{"formula": "amorphous SiO2 with a surface OH density of 4.1 nm⁻²", "case": "surface O atom (bonded to Si, and to Si of the adsorbate; 0.4 Å below the adsorbate-free surface's top heavy atom) beside the adsorbed product of the step O-H* + Si2Cl6 → O-Si(SiCl3)Cl2* + HCl (SiCl3 = trichlorosilyl), coverage 0.69 per nm²", "xc": "r2SCAN on r2SCAN+rVV10 geometries", "remark": "one small patch, and a learned potential made the glass; the surface is metastable, as it has a lower form; the product may have lower forms", "ground-state QTAIM charge of O [e]": -1.62, "Bader charge of O with the core hole (hole charge included) [e]": -0.91}